Simulation summary

compound	system	method	remark	result
amorphous InGaZnO$_4$ with a low mass density of 5.53 g cm⁻³	O atom (bonded to 2 In and 2 Ga; 2.86 Å from the defect) at an O vacancy holding two H (charge +2; as one H on metal and a hydroxyl; the missing O was bonded to 2 In and 1 Zn; nearest metals In at 2.1 Å, In at 2.1 Å, Zn at 2.6 Å, Zn at 3.6 Å and Zn at 3.6 Å)	r²SCAN	not checked against measurements; a learned potential made the glass; without the cell's charged background, about 0.2 eV higher per unit of positive charge; with the core hole its sign may differ	O 1s binding energy shift without final-state effects, relative to the O average in the defect-free film 0.08 eV; initial-state oxygen 1s core-electron binding energy minus that of the same atom without the defect 0.11 eV
amorphous SiO2 with 4.1 OH per nm²	HfI4 adsorbed on a full inhibitor layer of acetic acid (bound by AcOH + OH* → C2H3O2* + H2O; 3.4 per nm²), 1.45 nm² cell	transition-state theory on HSE06-D3(BJ)//r2SCAN+rVV10	not checked against measurements; one patch of a glass that a learned potential made; the slab has a lower form; with estimated vibrations	Arrhenius parameter E$_a$ of molecular desorption at 250 °C 1.66 eV; log10 of the rate constant for non-dissociative desorption in s⁻¹ at 150 °C -2.1; log10 of the rate constant for non-dissociative desorption in s⁻¹ at 250 °C 1.7; log10 of the rate constant for non-dissociative desorption in s⁻¹ at 350 °C 4.2